HSE run on wurtzite GaN (P63mc), Li on Ga's site, net spin 2 μB at charge 0 and 1 μB at charge -1 (remark: the carrier changes its orbital on the way; from an extrapolated curve; such barriers missed their lab check, and real ones can be far lower) finished: Marcus barrier for conduction-band electron capture by the 0 charge state = 1.86 eV, classical hole-capture energy barrier from the crossing of the configuration-coordinate curves, initial charge -1 = 0.01 eV, Marcus barrier for hole capture in charge state -1 = 0.00 eV
HSE run on cubic GaAs, arsenic-on-gallium antisite defect, spin state with total moment 0 μB for defect charge +2 and 1 μB for defect charge +1 (remark: such barriers missed their lab check, and real ones can be far lower) finished: Marcus barrier for conduction-band electron capture by the +2 charge state = 0.76 eV, classical hole-capture energy barrier from the crossing of the configuration-coordinate curves, initial charge +1 = 0.21 eV, Marcus barrier for hole capture in charge state +1 = 0.17 eV
r²SCAN run on β-Si3N4, phosphorus substituting for silicon, spin state with total moment 0 μB for defect charge -1 and 1 μB for defect charge -2 (remark: it has rearranged away from the named sites; one charge is never the lowest (negative U); from an extrapolated curve; such barriers missed their lab check, and real ones can be far lower) finished: Marcus barrier for conduction-band electron capture by the -1 charge state = 0.24 eV, Marcus barrier for hole capture in charge state -2 = 1.11 eV
DD-r2SCAN run on zinc-blende GaP (F-43m), Ru on Ga's site, net spin 1 μB at charge 0 and 2 μB at charge -1 (remark: the spin is unsure; such barriers missed their lab check, and real ones can be far lower) finished: Marcus barrier for conduction-band electron capture by the 0 charge state = 0.78 eV, Marcus barrier for hole capture in charge state -1 = 2.03 eV
HSE run on 4H-SiC, carbon divacancy, on two quasi-cubic C lattice sites, total spin moment 1 μB in the +1 charge state and 0 μB in the 0 charge state (remark: such barriers missed their lab check, and real ones can be far lower) finished: Marcus barrier for conduction-band electron capture by the +1 charge state = 0.48 eV, classical hole-capture energy barrier from the crossing of the configuration-coordinate curves, initial charge 0 = 1.43 eV, Marcus barrier for hole capture in charge state 0 = 0.73 eV
HISS run on baddeleyite-type HfO2, beryllium substituting for hafnium, spin magnetic moments of 0 and 1 μB in charge states 0 and -1, respectively, metastable in charge state 0 (remark: it has rearranged away from the named sites; the same atoms are lower as another defect; a lower electronic state was found; one charge is never the lowest (negative U); the host also self-traps holes; from an extrapolated curve; such barriers missed their lab check, and real ones can be far lower) finished: Marcus barrier for hole capture in charge state -1 = 0.33 eV
HISS run on zinc-blende SiGe (F-43m), yttrium substituting for silicon, ordered alloy, total magnetic moment 1 μB for q = 0 and 0 μB for q = -1 (remark: such barriers missed their lab check, and real ones can be far lower) finished: Marcus barrier for hole capture in charge state -1 = 0.28 eV
r²SCAN run on monoclinic Ga2O3, interstitial nitrogen, spin magnetic moments of 1 and 2 μB in charge states +2 and +1, respectively, metastable in charge state +2 (remark: the host also self-traps holes; from an extrapolated curve; such barriers missed their lab check, and real ones can be far lower) finished: Marcus barrier for hole capture in charge state +1 = 0.10 eV
HSE run on bixbyite In2O3 (Ia-3), gallium substituting for indium, 6-fold O-coordinated In site, mean distance 2.18 Å, total magnetic moment 1 μB for q = +1 and 0 μB for q = 0 (remark: from an extrapolated curve; such barriers missed their lab check, and real ones can be far lower) finished: Marcus barrier for conduction-band electron capture by the +1 charge state = 0.45 eV
r²SCAN run on ZnGaInO4 (P2/m), manganese substituting for gallium, cation-ordered cell, M = 4 μB at charge 0, M = 5 μB at charge -1 (remark: one charge would lose its carrier to a band; from an extrapolated curve; such barriers missed their lab check, and real ones can be far lower) finished: Marcus barrier for conduction-band electron capture by the 0 charge state = 0.60 eV, classical hole-capture energy barrier from the crossing of the configuration-coordinate curves, initial charge -1 = 0.30 eV, Marcus barrier for hole capture in charge state -1 = 0.37 eV
r²SCAN run on diamond-cubic Ge (Fd-3m), vacancy of Ge next to interstitial F, net spin 1 μB at charge 0 and 2 μB at charge -1 (remark: the spin is unsure; other motions may carry the capture; depends on the cell's size; such barriers missed their lab check, and real ones can be far lower) finished: Marcus barrier for hole capture in charge state -1 = 0.09 eV
DD-r2SCAN run on diamond cubic Si (Fd-3m), nickel substitutional, spin state with total moment 0 μB for defect charge 0 and 1 μB for defect charge -1 (remark: the spin is unsure; the carrier changes its orbital on the way; such barriers missed their lab check, and real ones can be far lower) finished: Marcus barrier for conduction-band electron capture by the 0 charge state = 0.30 eV
HSE run on Si2N2O (Cmc21), vacancy of O, net spin 0 μB at charge +2 and 1 μB at charge +1 (remark: one charge is never the lowest (negative U); such barriers missed their lab check, and real ones can be far lower) finished: Marcus barrier for conduction-band electron capture by the +2 charge state = 0.90 eV, classical hole-capture energy barrier from the crossing of the configuration-coordinate curves, initial charge +1 = 0.02 eV, Marcus barrier for hole capture in charge state +1 = 0.03 eV
HSE run on α-Al2O3 (R-3c), interstitial C, net spin 1 μB at charge +3 and 0 μB at charge +2 (remark: the same atoms are lower as another defect; such barriers missed their lab check, and real ones can be far lower) finished: Marcus barrier for conduction-band electron capture by the +3 charge state = 0.99 eV, classical hole-capture energy barrier from the crossing of the configuration-coordinate curves, initial charge +2 = 0.00 eV, Marcus barrier for hole capture in charge state +2 = 0.00 eV
HISS run on low quartz (SiO2), mercury substituting for silicon, spin magnetic moments of 1 and 0 μB in charge states -1 and -2, respectively, metastable in charge state -1 (remark: one vibration describes it poorly; such barriers missed their lab check, and real ones can be far lower) finished: Marcus barrier for hole capture in charge state -2 = 1.98 eV
HISS run on m-ZrO2, molybdenum substituting for zirconium, spin state with total moment 2 μB for defect charge 0 and 3 μB for defect charge -1 (remark: the host also self-traps holes; such barriers missed their lab check, and real ones can be far lower) finished: Marcus barrier for hole capture in charge state -1 = 1.44 eV
HSE run on wurtzite AlN (P63mc), Hg on Al's site, net spin 1 μB at charge 0 and 0 μB at charge -1 (remark: such barriers missed their lab check, and real ones can be far lower) finished: Marcus barrier for hole capture in charge state -1 = 0.18 eV